First-principles data

C12H12Br3N2Sb in P-1, triclinic, (001) surface, outermost layer Br, subsurface HBr by r2SCAN+rVV10 => calculated band gap energy at the crystal face 2.67 eV
antifluorite magnesium germanide in Fm-3m, cubic, (331) surface, outermost layer Mg, subsurface Ge by DFT-r2SCAN => calculated band gap energy at the crystal face 0.44 eV
yttrium orthoaluminate in Pnma, orthorhombic, (100) surface, outermost layer 2 O, subsurface Y by DFT-r2SCAN => calculated band gap energy at the crystal face 4.18 eV
Ca2YW2O12As in I4_1/a, tetragonal, (001) surface, outermost layer 2 O, subsurface Ca by DFT-r2SCAN => calculated band gap energy at the crystal face 4.34 eV
MgIn2S4 in Fd-3m, (211) surface, ending in half a plane of In2S4 over S by DFT-r2SCAN => calculated band gap energy at the crystal face 0.51 eV
BaCoSe2O6 in Pnma, orthorhombic, (101) surface, outermost layer Co, subsurface O, 2 O and Se by r2SCAN+U => calculated band gap energy at the crystal face 3.17 eV
strontium disulfide in I4/mcm, tetragonal, (101) surface, outermost layer half a layer of Sr, subsurface S by DFT-r2SCAN => calculated band gap energy at the crystal face 1.67 eV
BaCr(PO4)2 in C2/m, (100) surface, ending in O over O by DFT-r2SCAN => calculated band gap energy at the crystal face 0.48 eV